Simulation summary

## Y₂ZrIn (P4/mmm)
DFT (r2SCAN) results
real part ε1 of the complex permittivity for 633 nm light: 4.3
imaginary part of the relative permittivity at 633 nm: 16

## CaAg3Zn8 (P3m1)
DFT (r2SCAN) results
real part ε1 of the complex permittivity for 633 nm light: -14
imaginary part of the relative permittivity at 633 nm: 25

## Mo₁₂PtGe₃ (Pmmm)
DFT (r2SCAN) results
real part ε1 of the complex permittivity for 633 nm light: -0.34
imaginary part of the relative permittivity at 633 nm: 38

## ErV2Ga4 (I4/mmm)
DFT (r2SCAN) results
real part ε1 of the complex permittivity for 633 nm light: 14
imaginary part of the relative permittivity at 633 nm: 24

## AgGa₃Al (Pmma)
DFT (r2SCAN) results
real part ε1 of the complex permittivity for 633 nm light: -29
imaginary part of the relative permittivity at 633 nm: 31

## Hf₄NbIr₃ (I4/mmm)
DFT (r2SCAN) results
real part ε1 of the complex permittivity for 633 nm light: 6.7
imaginary part of the relative permittivity at 633 nm: 29

## Y₈PdTe₄Se₃ (R3̄m)
r2SCAN+rVV10 results
real part ε1 of the complex permittivity for 633 nm light: 0.31
imaginary part of the relative permittivity at 633 nm: 6.3

## NiPtCuGa (F-43m)
DFT (r2SCAN) results
real part ε1 of the complex permittivity for 633 nm light: -1.7
imaginary part of the relative permittivity at 633 nm: 15

## ScZrPd4Ga2 (P-6m2)
DFT (r2SCAN) results
real part ε1 of the complex permittivity for 633 nm light: 3.3
imaginary part of the relative permittivity at 633 nm: 8.5

## TiCo₂ (P6₃/mmc)
DFT (r2SCAN) results
real part ε1 of the complex permittivity for 633 nm light: -1.8
imaginary part of the relative permittivity at 633 nm: 24

## YAg2Sn2 (I4/mmm)
DFT (r2SCAN) results
real part ε1 of the complex permittivity for 633 nm light: -1.3
imaginary part of the relative permittivity at 633 nm: 18

## La₇Ir₃ (P6₃mc)
DFT (r2SCAN) results
real part ε1 of the complex permittivity for 633 nm light: -4.2
imaginary part of the relative permittivity at 633 nm: 15